Computed values

triclinic PtVS$_{4}$ (P1, triclinic)
functional: r2SCAN+rVV10
elastic constant (C11): 149 GPa
elastic constant (C12): 40.9 GPa
elastic constant (C13): 14.9 GPa
elastic constant (C22): 147 GPa
elastic constant (C23): 13.0 GPa
elastic constant (C33): 39.0 GPa

tetragonal Y$_{2}$Ni$_{4}$AlGe$_{3}$ (P$\bar{4}$m2, tetragonal)
functional: r²SCAN
elastic constant (C11): 220 GPa
elastic constant (C12): 63.6 GPa
elastic constant (C13): 110 GPa
elastic constant (C33): 192 GPa
elastic constant (C44): 67.0 GPa
elastic constant (C66): 47.2 GPa